Computed values

When the (100) face of C15 Al₂Tm (a half-occupied layer of Tm termination above 2 Al) is calculated with r2SCAN, the work function is 3.41 eV.
When the (111) face of rock salt SnSe (a half-occupied layer of Sn termination above Se) is calculated with r2SCAN+rVV10, the work function is 3.91 eV. When SnSe (Pnma) is measured, the work function is 3.9 eV.
When the (110) face of tetragonal CdNi₂Pr₂ [P4/mbm, no. 127] (Pr termination above 2 Cd) is calculated with r2SCAN, the work function is 3.00 eV.
We ran r2SCAN on the (100) face of monoclinic CuBSe₂ [C2/m, no. 12] (Cu₂Se₂ termination above B) and found that its work function is 5.58 eV.